Calculated properties

## rhombohedral ordered Cd0.5Zn0.5S (space group R3m), [0001] axis strained uniaxially by -2.4%
r²SCAN results
ΔE vs. the undeformed cell: 3.961 meV per atom
uniaxial stress (tension positive): -2.267 GPa

## Zr3Sb (space group Pmmn)
r2SCAN+D3(BJ) results
mean atomic volume: 21.8 Å3/atom

## CaMgIn (space group I4/mmm)
r²SCAN results
ρλ along the c-axis: 25.08 10⁻¹⁶ Ω m²

## spinel ZnGa2O4 (space group Fd-3m)
GGA-PBEsol results
ΔH_f: -1.86 eV atom⁻¹

## tetragonal AgInGa4S4Se4 (space group P-42m), sheared by +2.25% between the [110] and [001] axes
r2SCAN+D4 results
ΔE vs. the undeformed cell: 0.698 meV per atom
tangential stress: 0.420 GPa

## tetragonal Sc3Cu2Zn (space group P4/mmm)
LDA results
electronic density of states near the Fermi level (within about 0.2 eV): 0.786 states/eV per atom

## wurtzite BN
AFQMC results
cohesive energy: 6.769 eV atom⁻¹
observed: BN (phase not stated): cohesive energy 306.13 kcal/mol (single crystal, 0 K)

## Al3P2As (space group I-4m2), +2% biaxial strain in the (001) plane
PET-OMAD-S+D3(BJ) (machine-learned potential) results
ΔE vs. the undeformed cell: 5.442 meV per atom
half-trace of the in-plane stress tensor (compression negative): 2.090 GPa

## MoWAu10 (space group C2/m)
r2SCAN+D3(BJ) results
mean atomic volume: 17.2 Å3/atom

## SrCaCdAsSb (space group Cmc21), -2% uniaxial strain along [100]
HSE results
lattice parameter a: 4.431 Å
length of lattice vector b: 17.31 Å
c-axis length: 7.683 Å
calculated density: 4.923 g/cc
mean nearest-neighbour distance: 2.873 Å
shortest Sb–neighbor distance in the first coordination shell: 2.941 Å

## Y3AsTe2 (space group P-3m1), -0.75% biaxial strain in the (0001) plane
GGA-PBEsol results
electronic density of states near the Fermi level (within about 0.2 eV): 0.453 states/eV per atom
ΔE vs. the undeformed cell: 0.840 meV per atom
half-trace of the in-plane stress tensor (compression negative): -0.693 GPa

## trigonal Sc2InAl3N6 (space group P-3m1), ε_biax = -0.8% in the (0001) plane
GAM results
ΔE vs. the undeformed cell: 2.347 meV per atom
half-trace of the in-plane stress tensor (compression negative): -4.059 GPa

## cubic InPO4 (space group F-43m)
B3LYP results
computed E_g: 5.23 eV
observed: InPO4 (orthorhombic, Cmcm): band gap 4.5 eV

## tetragonal AuCu5In2 (space group I4/mmm)
GGA-PBEsol results
electronic density of states near the Fermi level (within about 0.2 eV): 0.285 states/eV per atom
G_VRH: 40.47 GPa
polycrystalline Young's modulus (Hill): 110.4 GPa
C11: 189.7 GPa
C12: 94.61 GPa
C13: 124.7 GPa

## Cd2SeTe (space group I-42d), at 2 GPa
HSE results
mean atomic volume: 30.7 Å3/atom

## tetragonal BeCu2SnTe4 (space group I-42m)
r²SCAN results
mean atomic volume: 27.0 Å3/atom